Formula, System, Method, Result
one Ir-for-Si substitution 3.0 Å deep in NiSi2(111) with Si termination, -, rev-vdW-DF2, z(Ir) − z(top atoms of clean surface) -2.87 Å; Ir off-centering distance 0.17 Å; d_min(Ir–Si) 2.49 Å; d_min(Ir–Ni) 2.58 Å; Ir Bader charge -0.91 e; maximum host-atom displacement 0.47 Å
Ir in place of one Si atom in the top plane of the Si-terminated MnP-type RhSi(011) surface, axes b < a < c, rev-vdW-DF2, z(Ir) − z(top atoms of clean surface) 0.37 Å; Ir off-centering distance 0.50 Å; d_min(Ir–Si) 2.39 Å; d_min(Ir–Rh) 2.52 Å; Ir Bader charge -0.43 e; maximum host-atom displacement 0.17 Å